tricarbonyl(1,3-cyclohexadiene)ruthenium adsorbed on TiN(111), with a full layer of O in the places of the next N, not dissociated, surface concentration 1.08E14 cm-2 by r2SCAN+rVV10 (remark: an idealized termination) -> shortest nonbonded distance from H of the adsorbed species to Ti of the substrate surface 3.18 Å, maximum adsorption-induced Ru–C bond length change 0.013 Å
SiMe4 adsorbed on hydroxylated anatase TiO2(001), with 4.7 terminal OH per nm², not dissociated, surface concentration 0.78E14 cm-2 by r2SCAN+rVV10 (remark: the real surface's reconstruction is left out) -> shortest nonbonded distance from H of the adsorbed species to Ti of the substrate surface 3.02 Å, maximum adsorption-induced Si–C bond length change 0.010 Å